C12H16CaK2N12O16 (space group C2/m), S-for-N substitution (S_N), Wyckoff site 4g, x = 0, y = 0.15, z = 0 by r²SCAN+rVV10 with HSE06 band edges (remark: further charges may be stable) => transition level above valence band (+1/-1) 3.94 eV, transition level below conduction band (+1/-1) 2.26 eV
La2ZnO4 (space group Pnma), neutral O vacancy, site 4c at 0.25 0.25 0.04, O-rich by r²SCAN => formation energy 4.5 eV
(001) Ag2Pd(NO2)4 surface (space group P21/c), top layer O (out of AgN2O), then O, AgN2 (out of AgN2O) and 3 O, from the bulk band edges by HSE06 => ionization energy 7.5 eV
lutetium pyrogermanate (space group P-1), Mg-for-Lu substitution (Mg_Lu), Wyckoff site 2i, x = 0.23, y = 0.45, z = 0.24 by r²SCAN with HSE06 band edges (remark: further charges may be stable) => emission width at 300 K (electron capture at charge 0) 0.69 eV
rocksalt magnesium selenide, Al-for-Mg substitution (Al_Mg) by r²SCAN with HSE06 band edges => transition level above valence band (+1/0) 2.47 eV, transition level below conduction band (+1/0) 0.18 eV
monoclinic ZrO2 (space group P21/c), Ga on Zr's site next to Y on Zr's site by PBE0 => binding energy (positive if they attract) (Ga_Zr(-1) + Y_Zr(-1) → Ga_Zr–Y_Zr(-2)) 0.03 eV
MgRuSn4 (space group I4/mcm), neutral Mg vacancy, Mg-rich by r²SCAN => formation energy 0.2 eV
K3P6N11 (space group P4132), Ag-for-K substitution (Ag_K), 4a site at x = 0.38, y = 0.38, z = 0.38, in equilibrium with the competing phases the host would decompose into by r²SCAN with HSE06 band edges => formation energy with Fermi level at valence band top (charge +1) 2.03 eV, formation energy with Fermi level at valence band top (charge 0) 2.53 eV, formation energy with Fermi level at valence band top (charge -1) 6.24 eV, formation energy with Fermi level at valence band top (charge -2) 10.81 eV
aluminum nitride, Y-vacancy pair (Y_Al–V_N) by HSE06 => net spin moment (charge +3) 0 μB, net spin moment (charge +2) 1 μB, net spin moment (charge +1) 0 μB, net spin moment (charge 0) 1 μB, net spin moment (charge -2) 1 μB
K2SrCu(NO2)6 (space group Fmmm), (100) surface, ending in N over K2O4, from the bulk band edges by HSE06 => ionization energy 6.3 eV
potassium hexafluoroiridate(V) (space group R-3), (02-21)-oriented surface, top layer F, then a half layer of K and F, from the bulk band edges by r²SCAN => ionization energy 7.0 eV
MgV1.25Al0.75O4 (space group I41/a), random alloy by r²SCAN+U => mean sizes of spin moments in atomic spheres (V) 1.51 μB